Calculations on a Zn atom (bonded to 4 O; 3.70 Å from the defect) at an O vacancy (charge +2; the missing O was bonded to 2 In and 2 Zn; nearest metals Zn at 2.0 Å, In at 2.4 Å, Zn at 2.6 Å, In at 2.9 Å and Zn at 3.3 Å) in a-In-Zn-O (cation ratio In:Zn = 1:5) with r2SCAN meta-GGA (remark: not checked against measurements; a learned potential made the glass; without the cell's charged background, about 0.2 eV higher per unit of positive charge; with the core hole its sign may differ) yield a ΔE_B(Zn 1s, initial state) with respect to the pristine-film Zn average of 0.10 eV and an initial-state zinc 1s core-electron binding energy minus that of the same atom without the defect of -0.09 eV.

Calculations on a Zn atom (bonded to 4 O; 2.54 Å from the defect) at interstitial H (charge +1; as a hydroxyl; nearest metals Ga at 2.4 Å, Zn at 2.5 Å, Zn at 2.5 Å, Zn at 2.7 Å and Zn at 2.7 Å) in a-Ga-Zn-O (cation ratio Ga:Zn = 1:2) with r2SCAN meta-GGA (remark: not checked against measurements; a learned potential made the glass; includes a lasting rearrangement of the glass; without the cell's charged background, about 0.2 eV higher per unit of positive charge; with the core hole its sign may differ) yield a ΔE_B(Zn 1s, initial state) with respect to the pristine-film Zn average of 0.34 eV and an initial-state zinc 1s core-electron binding energy minus that of the same atom without the defect of 0.04 eV.